At the PBEsol on rescaled r²SCAN geometries level, a freestanding [001]-oriented nanowire, 1.07 nm in diameter, of NiSi (Pnma) (42 atoms per repeat, as Ni21Si21) (remark: partly reconstructed from the ideal cut) shows a Fermi-level DOS per atom of 0.484 states/(eV atom).
According to DFT-PBEsol, randomly distributed H interstitials in MoSi2 (I4/mmm) (12.2 per 100 lattice sites) has a Fermi-level DOS per atom of 0.24 states/(eV atom).
At the LDA on PBEsol geometries level, vacancies created by randomly removing Ni atoms in Ni2Si (Pnma) (6.2 per 100 lattice sites, or 9% of the Ni sites) shows a Fermi-level DOS per atom of 0.44 states/(eV atom).
According to RPBE on rescaled r²SCAN geometries, a freestanding [001]-oriented nanowire, 0.45 nm in diameter, of Ru2Si (Pnma) (9 atoms per repeat, as Ru6Si3) (remark: partly reconstructed from the ideal cut) has a Fermi-level DOS per atom of 0.923 states/(eV atom).
At the LDA on PBEsol geometries level, randomly placed H atoms on N sites in TaN (Fm-3m) (5.8 per 100 lattice sites, or 12% of the N sites) (remark: the perfect host distorts too) shows a Fermi-level DOS per atom of 0.31 states/(eV atom).
According to r²SCAN on PBEsol geometries, a random distribution of P on the Si sublattice of NiSi2 (Fm-3m) (5.8 per 100 lattice sites, or 9% of the Si sites) has a Fermi-level DOS per atom of 0.29 states/(eV atom).
According to RPBE on rescaled r²SCAN geometries, an unsupported 0.45-nm-thick nanosheet with (100) faces, made of RuAl (Pm-3m) (3 atomic layers, both faces Al-terminated) has a Fermi-level DOS per atom of 0.575 states/(eV atom).
According to LDA on PBEsol geometries, vacancies created by randomly removing Si atoms in Ti5Si3 (P6_3/mcm) (6.2 per 100 lattice sites, or 17% of the Si sites) (remark: run without spin, though such a defect may be magnetic) has a Fermi-level DOS per atom of 0.87 states/(eV atom).
According to PBEsol on rescaled r²SCAN geometries, a freestanding [100]-oriented nanowire, 1.31 nm in diameter, of Ag (Fm-3m) (32 atoms per repeat) has a Fermi-level DOS per atom of 0.340 states/(eV atom).
According to PBEsol on rescaled r²SCAN geometries, an unsupported 0.43-nm-thick nanosheet with (110) faces, made of Al3Sc (Pm-3m) (3 atomic layers, both faces Al-terminated) (remark: functionals differ widely on its moments) has a Fermi-level DOS per atom of 0.847 states/(eV atom).
According to LDA on PBEsol geometries, randomly placed Ta vacancies in TaC (Fm-3m) (5.8 per 100 lattice sites, or 12% of the Ta sites) (remark: some light atoms bonded to each other) has a Fermi-level DOS per atom of 0.27 states/(eV atom).
According to PBEsol + non-self-consistent spin-orbit coupling on rescaled r²SCAN geometries, an unsupported 0.45-nm-thick nanosheet with (110) faces, made of W (Im-3m) (2 atomic layers) has a Fermi-level DOS per atom of 0.963 states/(eV atom).
According to DFT-PBEsol, amorphous Ta30Ti45N25 (melt-quenched) (remark: one sample is partly crystalline; a learned potential made the glass) has a g(EF) of 0.73 states/(eV atom).
At the PBEsol on rescaled r²SCAN geometries level, an unsupported 3.93-nm-thick nanosheet with (100) faces, made of Cu (Fm-3m) (22 atomic layers) shows a Fermi-level DOS per atom of 0.306 states/(eV atom).
According to DFT (r2SCAN), an unsupported 0.46-nm-thick nanosheet with (112) faces, made of Al3Ti (I4/mmm) (D022 structure, 2 atomic layers) (remark: magnetic here, unlike the bulk, perhaps spuriously; functionals differ widely on its moments) has a Fermi-level DOS per atom of 0.380 states/(eV atom).
At the PBEsol on rescaled r²SCAN geometries level, a free-standing 1.06 nm diameter [100] nanowire of Ta (Im-3m) (16 atoms per repeat) (remark: run without spin, though it may be magnetic) shows a Fermi-level DOS per atom of 1.38 states/(eV atom).
According to DFT-PBEsol, a random distribution of Al on the Rh sublattice of RhAl (Pm-3m) (2.8 per 100 lattice sites, or 6% of the Rh sites) has a Fermi-level DOS per atom of 0.35 states/(eV atom).
According to PBEsol on rescaled r²SCAN geometries, a free-standing 0.8 nm diameter [111] nanowire of Rh (Fm-3m) (24 atoms per repeat) has a Fermi-level DOS per atom of 1.75 states/(eV atom).
According to DFT (r2SCAN), an unsupported 3.06-nm-thick nanosheet with (110) faces, made of Au (Fm-3m) (21 atomic layers) has a Fermi-level DOS per atom of 0.292 states/(eV atom).
At the PBEsol on rescaled r²SCAN geometries level, a free-standing 0.87 nm diameter [110] nanowire of CoSi2 (Fm-3m) (18 atoms per repeat, as Co6Si12) shows a Fermi-level DOS per atom of 0.383 states/(eV atom).
According to DFT-PBEsol, Rh80Al20 (amorphous) (melt-quenched) (remark: one sample is partly crystalline; a learned potential made the glass) has a g(EF) of 1.2 states/(eV atom).
At the DFT-PBEsol level, randomly distributed H interstitials in IrAl (Pm-3m) (11.8 per 100 lattice sites) (remark: a cell changed shape, which a film might not allow; not fully relaxed) shows a Fermi-level DOS per atom of 0.23 states/(eV atom).
According to DFT (r2SCAN), an unsupported 1.87-nm-thick nanosheet with (101) faces, made of CuAl2 (I4/mcm) (30 atomic layers, both faces Al-terminated and cut 0.34 Å above the next Cu layer) has a Fermi-level DOS per atom of 0.336 states/(eV atom).
According to LDA on PBEsol geometries, vacancies created by randomly removing Al atoms in AuAl2 (Fm-3m) (5.8 per 100 lattice sites, or 9% of the Al sites) has a Fermi-level DOS per atom of 0.33 states/(eV atom).
At the LDA on PBEsol geometries level, antisite disorder in Al2Ti (Cmmm) (long-range order parameter 0.74, where 1 is ordered and 0 random) (remark: run without spin, though such a defect may be magnetic) shows a Fermi-level DOS per atom of 0.62 states/(eV atom) and a per-atom energy increase over the pristine crystal of 0.109 eV/atom.
According to PBEsol on rescaled r²SCAN geometries, a free-standing 0.41 nm thick (010) film of TiSi2 (Fddd) (with a the shortest axis and c the longest, 6 atomic layers, both faces Si-terminated and cut 0.72 Å above the next Ti layer) (remark: partly reconstructed from the ideal cut) has a Fermi-level DOS per atom of 0.437 states/(eV atom).
At the r²SCAN on PBEsol geometries level, randomly placed interstitial C atoms in Ru (P63/mmc) (12.0 per 100 lattice sites) shows a Fermi-level DOS per atom of 0.85 states/(eV atom).
According to DFT-PBEsol, a random distribution of O on the N sublattice of W2N (I4_1/amd) (12.0 per 100 lattice sites, or 36% of the N sites) has a Fermi-level DOS per atom of 0.56 states/(eV atom).
At the PBEsol on rescaled r²SCAN geometries level, a freestanding [111]-oriented nanowire, 0.86 nm in diameter, of Mo (Im-3m) (10 atoms per repeat) (remark: functionals differ widely on its moments) shows a Fermi-level DOS per atom of 1.51 states/(eV atom).
At the r²SCAN on PBEsol geometries level, randomly distributed H interstitials in Ti (P6_3/mmc) (12.0 per 100 lattice sites) shows a Fermi-level DOS per atom of 0.99 states/(eV atom).
At the DFT-PBEsol level, a free-standing 0.8 nm thick (110) film of CoAl (Pm-3m) (4 atomic layers, with 8.9 Cl atoms/nm² adsorbed in an ordered layer on the top face) shows a DOS(EF) normalised by the number of atoms in the conductor of 0.732 states/(eV atom).
According to PBEsol + non-self-consistent spin-orbit coupling on rescaled r²SCAN geometries, an unsupported 0.59-nm-thick nanosheet with (001) faces, made of NbAs (I4_1md) (4 atomic layers, unlike faces with the top one Nb-terminated, with 8.3 N atoms/nm² adsorbed in an ordered layer on the top face) has a DOS(EF) normalised by the number of atoms in the conductor of 1.15 states/(eV atom).